Calculated properties

[r2SCAN+rVV10] C20H18N4NiO6 (P-1): elastic constant (C45) = 0.3 GPa, elastic constant (C46) = 4.0 GPa, elastic constant (C56) = 1.9 GPa
[r2SCAN shifted to the HSE06 gap] BaCa2ZnO4 (Cmcm): onset of direct absorption at 1 per μm = 4.83 eV, calculated onset above band gap = 0.11 eV, onset of direct absorption at 10 per μm = 5.78 eV, direct absorption at 589 nm = 0.00 per μm, efficiency of an ideal solar cell 0.5 μm thick by direct absorption = 0.0 %
[r2SCAN] Cs2EuP2O7 (C2/c): site moments (Eu) = 6.77 μB
[r2SCAN] La2RhAuGa (P21/m): interband ε2 (3 eV) = 13, interband ε2 (5 eV) = 8.1
[r2SCAN] SrPt2In4 (Pnma): plasma frequency = 3.99 eV, rms Fermi velocity = 5.84 ×10⁵ m/s, resistivity times mean free path = 19.2 ×10⁻¹⁶ Ω m², lowest plasma frequency = 2.39 eV, highest plasma frequency = 5.58 eV, resistivity times mean free path along best axis = 10.5 ×10⁻¹⁶ Ω m²
[r2SCAN] Sc2TaMn5B2 (P4/mbm): quadrupole coupling size (Ta) = 633 MHz, highest NQR line (Ta) = 136 MHz, field gradient Vzz (B) = -0.37 ×10²¹ V/m², field gradient's asymmetry (B) = 0.02, quadrupole coupling size (B) = 0.365 MHz, highest NQR line (B) = 0.182 MHz
[r2SCAN+rVV10] half-Heusler TbPdBi: nearest neighbours (Pd–Bi) = 2.88 Å, nearest neighbours (Tb–Pd) = 2.88 Å
[r2SCAN] Ir3Zn2Si (Cmmm), 193Ir Mössbauer spectroscopy: mean isomer shift against Ir metal = -1.03 mm/s
[r2SCAN] ScRuAl (Pnma): plasma frequency = 3.91 eV, rms Fermi velocity = 4.16 ×10⁵ m/s, resistivity times mean free path = 14.3 ×10⁻¹⁶ Ω m², lowest plasma frequency = 3.24 eV, highest plasma frequency = 4.88 eV, resistivity times mean free path along best axis = 8.44 ×10⁻¹⁶ Ω m²
[r2SCAN] ZrNb2Ge (Cmcm): colour CIELAB (L*) = 79, colour CIELAB (a*) = 1, colour CIELAB (b*) = 4, colour CIELAB (C*) = 4
[r2SCAN] Sc4Ni3Pt2 (C2/m): states at Fermi level with spin-orbit coupling = 0.60 per eV per atom, cohesive energy with spin-orbit coupling = 5.22 eV/atom
[r2SCAN+rVV10 shifted to the HSE06 gap] Cs3ScPu2Se6 (C2/m): refractive index at 589 nm (nearly perpendicular to the ab plane) = 2.20, refractive index at 589 nm (along b) = 2.43, refractive index at 589 nm (at 6° from a) = 2.43
[r2SCAN+rVV10] FrLaTe4 (P4/nbm): field gradient Vzz (Te) = 73.8 ×10²¹ V/m², field gradient's asymmetry (Te) = 0.12
[r2SCAN] Ca2CoCuN (P4/mmm): elastic constant (C11) = 139 GPa, elastic constant (C12) = 24.0 GPa, elastic constant (C13) = 29.3 GPa, elastic constant (C33) = 279 GPa, elastic constant (C44) = 31.8 GPa, elastic constant (C66) = 26.1 GPa
[r2SCAN] CaWB4 (P6/mmm): nearest neighbours (B–B) = 1.77 Å, nearest neighbours (W–B) = 2.41 Å, nearest neighbours (Ca–B) = 2.71 Å
[r2SCAN+rVV10 shifted to the HSE06 gap] caesium zirconium chloride (Fm-3m): refractive index at long wavelengths = 1.78, electronic permittivity = 3.18, refractive index at 589 nm = 1.82, Abbe number = 30, onset of direct absorption at 1 per μm = 5.09 eV, calculated onset above band gap = 0.14 eV
[r2SCAN] Mg2Ni12P7 (P-6): absorption of a small sphere in water (400 to 700 nm) = 20 μm²/μm³, absorption of a small sphere in water (700 to 1350 nm) = 6.5 μm²/μm³
[r2SCAN+U] GaCrMoO6 (P42nm): energy of formation = -2.1 eV per atom
[r2SCAN] Co5Pt (P4/mmm): states at the Fermi level per eV per atom of its element (Co 3d) = 0.74, states at the Fermi level per eV per atom of its element (Pt 5d) = 0.34
[r2SCAN+rVV10] Tl3Bi2PuSe6 (C2/m): mean electron mass = 0.53 electron masses
[r2SCAN+U] CoCrV4O12 (P1): effective density of valence states at 300 K = 1.3e+20 per cm³, distance to the next valence band of its spin = 1.31 eV, distance to the valence top of the other spin = 2.07 eV
[r2SCAN] CaAgGa3 (I4mm): energy of formation = -0.4 eV per atom
[r2SCAN] La2ZnTi2O8 (P-4m2): quadrupole coupling size (Zn) = 22.9 MHz, highest NQR line (Zn) = 6.86 MHz, field gradient Vzz (Ti) = 3.53 ×10²¹ V/m², field gradient's asymmetry (Ti) = 0.04, quadrupole coupling size (Ti) = 21.1 MHz, highest NQR line (Ti) = 4.51 MHz
[r2SCAN] Sr2MgZn4Ge3 (P-4m2): plasma frequency = 3.47 eV, rms Fermi velocity = 6.40 ×10⁵ m/s, resistivity times mean free path = 29.0 ×10⁻¹⁶ Ω m², lowest plasma frequency = 1.47 eV, highest plasma frequency = 4.12 eV, resistivity times mean free path along best axis = 20.9 ×10⁻¹⁶ Ω m²
[HSE06] Hg3TiO2F6 (R-3m): calculated least direct gap = 2.69 eV, calculated band gap with spin-orbit coupling = 2.55 eV, calculated least direct gap with spin-orbit coupling = 2.66 eV
[r2SCAN+rVV10] CrGeSe3 (P21/m): bulk over shear modulus = 1.75, longitudinal sound speed = 3.57 km/s, transverse sound speed = 2.03 km/s, mean sound speed = 2.26 km/s, Debye temperature = 241 K, minimum lattice thermal conductivity = 0.55 W/(m K)
[r2SCAN+rVV10] TiAsSe4 (C2/m): states at the Fermi level = 0.46 per eV per atom
[r2SCAN+rVV10] C6H4S4 (P21/c): mean Bader charge (C) = -0.22 e, mean Bader charge (H) = 0.11 e, mean Bader charge (S) = 0.22 e
[r2SCAN] SrLaAuSi3 (Fmmm): quadrupole coupling size (La) = 4.13 MHz, highest NQR line (La) = 0.884 MHz
[r2SCAN+rVV10] AuGaSe2 (Cc): bulk over shear modulus = 2.02, longitudinal sound speed = 2.82 km/s, transverse sound speed = 1.54 km/s, mean sound speed = 1.72 km/s, Debye temperature = 178 K, minimum lattice thermal conductivity = 0.40 W/(m K)
[r2SCAN+rVV10] C17H18O3 (P-1): electron mass (along a) = 3.2 m_e
[r2SCAN] BaMgAg2Zn2 (P-3m1): resistivity times mean free path along worst axis = 35.4 ×10⁻¹⁶ Ω m²